## rhombohedral BiFeO3 (R3c), neutral Bi vacancy, 30-atom cell
DFT-PBE results
M_tot per cell: 1.003 Bohr magnetons
largest local spin magnetic moment μ_spin: 3.678 Bohr magnetons

## Sc₂Ni₂SnTe (R3m, #160), neutral Sc-site vacancy (V_Sc) (site 1 of 2), 24-atom cell, from the pure elements
MACE-MPA-0 (machine-learned potential) results
ΔE_f: 2.62 eV

## Ti₃Cr₃S (Cm, #8), (010) face, 3.8 Å film
DFT (LDA) results
remark: doubtful
surface energy γ: 2.42 J/m2

## Nb₃B₂ (P4/mbm, #127), Cr-on-Nb substitution (Cr_Nb) (6-fold site), 1 in 18
DFT-PBE results
density of states within about 0.4 eV of the Fermi energy: 0.331 states/eV per atom

## HfTiZr₂O₈ (Fmm2, #42), F-on-O substitution (F_O) (4-fold site), 1 in 16
DFT-PBEsol results
remark: doubtful: it relaxed to a cell whose proportions differ from the given one's by over 8%
M_tot per cell: 1 Bohr magnetons
largest local spin magnetic moment μ_spin: 0.487 Bohr magnetons

## Zr3CN2 (I4/mmm), O substituting for N, 1 in 10
DFT-PBEsol results
ΔE_sub: -1.69 eV

## indium, (110) surface slab, about 13 Å thick, with Ag for the outermost In
DFT-PBEsol results
density of states within about 0.2 eV of the Fermi energy: 0.363 states/eV per atom

## SrCd2As2 (P-3m1), (0001) surface, 7.3 Å film
revTPSS results
ionization potential: 4.07 eV